Computed values

r2SCAN predicts that monoclinic AsTe₂ (No. 12) has a lowest optical phonon at the zone centre (negative if imaginary) of 37.44 cm⁻¹. r2SCAN+D4 predicts that monoclinic Au₂Rb₅CsBr₄ (No. 12) (biaxial ε∥ = -0.5%, (001) plane) has a lowest optical phonon at the zone centre (negative if imaginary) of 32.91 cm⁻¹, a mean electronic relative permittivity of 2.814 and a long-wavelength refractive index (mean over directions) of 1.677. PBEsol predicts that rhombohedral SnIn₂Au₂Sb (No. 160) has a lowest optical phonon at the zone centre (negative if imaginary) of 32.02 cm⁻¹. r2SCAN gives triclinic Ta₂La₄Na₂S₁₁O (No. 1) (at 6 GPa) a lowest optical phonon at the zone centre (negative if imaginary) of 47.49 cm⁻¹, a mean electronic relative permittivity of 7.528 and a long-wavelength refractive index (mean over directions) of 2.744. GFN1-xTB (tight binding) gives orthorhombic In₅NP₃As (No. 44) a lowest optical phonon at the zone centre (negative if imaginary) of 26.81 cm⁻¹. HSE12s+SOC gives hexagonal In₃Ti₄ (No. 191) a lowest optical phonon at the zone centre (negative if imaginary) of 62.04 cm⁻¹. PBEsol predicts that tetragonal Ag₅Sc (No. 123) has a lowest optical phonon at the zone centre (negative if imaginary) of 81.63 cm⁻¹. PBEsol gives cubic YRa₂PO₆ (No. 225) a lowest optical phonon at the zone centre (negative if imaginary) of 109.2 cm⁻¹, a mean electronic relative permittivity of 4.619, a long-wavelength refractive index (mean over directions) of 2.149 and a birefringence (extraordinary less ordinary index) of 0.000. r2SCAN predicts that InGa5N4As2 (P1) has a lowest optical phonon at the zone centre (negative if imaginary) of 84.32 cm⁻¹. optB88-vdW gives rhombohedral graphite (C) (R-3m) (+2.25% shear strain between [1-100] and [11-20]) a lowest optical phonon at the zone centre (negative if imaginary) of 842.6 cm⁻¹. MACE-MPA-0+D3(BJ) (machine-learned potential) gives trigonal Zr₃HfS₃Se₅ (No. 156) a lowest optical phonon at the zone centre (negative if imaginary) of 14.42 cm⁻¹. PBEsol predicts that Cd3Hg2Zn3S8 (P3m1) (-2% biaxial strain in the (0001) plane) has a lowest optical phonon at the zone centre (negative if imaginary) of 17.05 cm⁻¹. r2SCAN gives Fr2MoCuI6 (Fm-3m) (at 1.5 GPa) (remark: not the ground state) a lowest optical phonon at the zone centre (negative if imaginary) of 24.88 cm⁻¹. r2SCAN+D3(BJ) gives hexagonal GaBNAs (No. 187) a lowest optical phonon at the zone centre (negative if imaginary) of 22.22 cm⁻¹. LDA gives C54 TiGe2 (Fddd) a lowest optical phonon at the zone centre (negative if imaginary) of 92.49 cm⁻¹. MACE-MPA-0 (machine-learned potential) predicts that Ru2GaAl (P4/mmm) has a lowest optical phonon at the zone centre (negative if imaginary) of 123.0 cm⁻¹. PBEsol predicts that rhombohedral Hg₃CdTe₄ (No. 160) has a lowest optical phonon at the zone centre (negative if imaginary) of 18.25 cm⁻¹. r2SCAN gives monoclinic PdRb₂AsP (No. 11) (biaxial ε∥ = -1.2%, (001) plane) a lowest optical phonon at the zone centre (negative if imaginary) of 53.64 cm⁻¹. PBEsol predicts that orthorhombic Co₂Ru₂YLaB₄ (No. 21) ([100] axis strained uniaxially by +1.5%) has a lowest optical phonon at the zone centre (negative if imaginary) of 113.3 cm⁻¹. r2SCAN gives orthorhombic Ba₂SiO₄ (No. 70) (fixed Sr₂SiO₄ cell) a lowest optical phonon at the zone centre (negative if imaginary) of -55.24 cm⁻¹, a mean electronic relative permittivity of 3.308 and a long-wavelength refractive index (mean over directions) of 1.819. Experiment gives unstrained Ba2SiO4 (Pnma) a refractive index of 1.81 (at 589 nm, least principal value). r2SCAN+rVV10 gives trigonal Nb₂TaS₂Se₄ (No. 156) (fixed TaPt₂S₂Se₄ cell) a lowest optical phonon at the zone centre (negative if imaginary) of 31.33 cm⁻¹. CHGNet 0.3.0 (machine-learned potential) gives tetragonal Nb₃Ta₂Ti (No. 123) ([110] axis strained uniaxially by -3%) a lowest optical phonon at the zone centre (negative if imaginary) of 29.68 cm⁻¹. PBEsol gives cubic Lu₂SrS₄ (No. 227) a lowest optical phonon at the zone centre (negative if imaginary) of 50.11 cm⁻¹, a mean electronic relative permittivity of 5.258, a long-wavelength refractive index (mean over directions) of 2.293 and a birefringence (extraordinary less ordinary index) of 0.000. r2SCAN predicts that tetragonal Al₂Ag₂La (No. 139) ([110] axis strained uniaxially by +1%) has a lowest optical phonon at the zone centre (negative if imaginary) of 58.39 cm⁻¹. HSE06 gives cubic RuMoW₂ (No. 225) (fixed Nb₂MoRu cell) a lowest optical phonon at the zone centre (negative if imaginary) of -122.0 cm⁻¹. HSE06 gives tetragonal OsNaCsO₄ (No. 82) (fixed RbNaOsO₄ cell) a lowest optical phonon at the zone centre (negative if imaginary) of 77.14 cm⁻¹. HISS gives cubic AlTiIrTa (No. 216) (remark: not the ground state) a lowest optical phonon at the zone centre (negative if imaginary) of 155.3 cm⁻¹. PBEsol predicts that cubic AlZn₇ (No. 225) has a lowest optical phonon at the zone centre (negative if imaginary) of 130.3 cm⁻¹. SOGGA gives rhombohedral La₂Se₃ (No. 167) a lowest optical phonon at the zone centre (negative if imaginary) of 41.57 cm⁻¹, a mean electronic relative permittivity of 7.041, a long-wavelength refractive index (mean over directions) of 2.654 and a birefringence (extraordinary less ordinary index) of -0.039. PBEsol predicts that monoclinic BiSbGeO₅ (No. 8) ([001] axis strained uniaxially by +1.6%) has a lowest optical phonon at the zone centre (negative if imaginary) of 41.01 cm⁻¹, a mean electronic relative permittivity of 5.293 and a long-wavelength refractive index (mean over directions) of 2.301. MACE-MPA-0 (machine-learned potential) predicts that tetragonal Pd₄W (No. 139) has a lowest optical phonon at the zone centre (negative if imaginary) of 76.70 cm⁻¹. MACE-MPA-0 (machine-learned potential) gives hexagonal Al₃NiIr₂Ti₃ (No. 189) a lowest optical phonon at the zone centre (negative if imaginary) of 67.60 cm⁻¹.